First-principles data

Ti occupying an Al site at the coincidence-site-lattice Σ7 (321)[-111] symmetric tilt boundary in CsCl-type RuAl, substituting for Al 1.3 Å from the boundary plane, one solute atom per 1.00 nm² | DFT-r2SCAN (remark: not checked against measurements) | segregation energy E_seg (zero: solute substituting in bulk RuAl, negative: bound) 0.22 eV
Si substituting for Ru at the coincidence interface of RuAl(110) with Ti(0001), one solute atom per 1.26 nm², matched at 10:18 surface cells, rotated by 5.3°, Ti strained by -2.2% and -4.2% | DFT-PBEsol (remark: not checked against measurements; an idealized interface, with no sites tried inside the Ti) | ΔE_seg for the lowest-energy segregation site, bulk RuAl substitutional reference (negative = attractive) -0.05 eV